First-principles data

| compound | symmetry | system | functional | substitution energy [eV] |
|---|---|---|---|---|
| AlRu4Nb2Ti | R-3m, #166 | Hg-on-Al substitution (Hg_Al), sublattice concentration 1/4 | GGA-PBEsol | 2.27 |
| WP2 | Cmc21 | Zn substituting for W, 1 in 12 | PET-OMat-S (machine-learned potential) | 2.36 |
| InCuSiSe4 | I-4, #82 | B-on-Si substitution (B_Si), sublattice concentration 1/5 | r²SCAN | 1.67 |
| Ti5Se4 | I4/m, #87 | Si-on-Ti substitution (Si_Ti) (12-fold site), sublattice concentration 1/15 | r2SCAN+D3(BJ) | 1.22 |